First-principles data

Calculations on InYAl<sub>2</sub>N<sub>4</sub> (11-20) [P3m1] (slab thickness = 6.8 Å) with PBE0@PBE yield a calculated E<sub>g</sub> (direct) of 3.224 eV.

With GGA-PBE, we obtain for an Al-on-Si substitution (next to 4 N) in Y<sub>2</sub>Si<sub>3</sub>N<sub>4</sub>O<sub>3</sub> [P-42<sub>1</sub>m] (1 out of 12) a cell length a of 7.676 Å, a c of 4.959 Å, an average distance from the dopant site to its 4 nearest neighbors of 1.868 Å and a per-atom volume change ΔV/V<sub>0</sub> of 1.274 %.

Calculations on Sn3GeO8 [Pmmm] with HSEsol yield a calculated largest gap near E<sub>F</sub> of 2.521 eV and a calculated gap between the highest occupied and lowest unoccupied levels of 2.521 eV.

With GGA-PBE, we obtain for Hf<sub>3</sub>TiC<sub>2</sub>N<sub>2</sub> (110) [P4mm] (slab thickness = 9.1 Å) an average nearest-neighbor distance ⟨d<sub>NN</sub>⟩ of 2.160 Å, an extent of the slab's atomic coordinates along the surface normal of 7.055 Å and a shortest interatomic distance of 1.987 Å.

Calculations on wurtzite indium mononitride (10-10) (slab thickness = 12.4 Å) with HSEsol yield a conduction band minimum below the vacuum level of 4.92 eV. Experimentally, InN (P63mc) has an electron affinity of 5.8 eV (approximate value).

With rev-vdW-DF2, we obtain for α-PtO2 [P-3m1] an electron band mass of 0.88 m₀.

With GGA-PBEsol, we obtain for a neutral Pd-on-Li antisite in Li2PdH4 [I4/mmm] (28-atom cell) (remark: doubtful) a net spin magnetisation per cell of 0.199 μB and a largest local spin magnetic moment μ<sub>spin</sub> of 0.078 μB.

Calculations on the (100) surface of PdAu [P4/nmm] (8.6 Å film) with LDA yield an electronic density of states near the Fermi level (within about 0.2 eV) of 1.030 states/eV per atom.

Calculations on a C-on-B substitution in dicobalt boride [I4/mcm] (1 out of 8) with LDA yield an electronic density of states near the Fermi level (within about 0.4 eV) of 1.124 states/eV per atom, a spin polarisation near the Fermi level of -45.59 %, a net spin magnetisation per cell of 13.98 μB and a largest local spin magnetic moment μ<sub>spin</sub> of 0.930 μB.

With vdW-DF-cx, we obtain for TiTaSi<sub>4</sub> [Amm2] (remark: doubtful: it includes the strain energy of another functional's geometry) a formation energy per atom of -0.47 eV per atom.

Calculations on the (110) surface of MgCuSn [F-43m] (11.0 Å film) with PET-MAD-S 1.6 (machine-learned potential) yield a surface energy σ of 1.07 J/m^2.

With HSE06, we obtain for N substituting for O (site 3 of 6) in Hf3ZrO8 [Pmm2] (12.5% N) (remark: doubtful) a calculated largest gap near E<sub>F</sub> of 4.116 eV, a net spin magnetisation per cell of 0.333 μB and a largest local spin magnetic moment μ<sub>spin</sub> of 0.205 μB.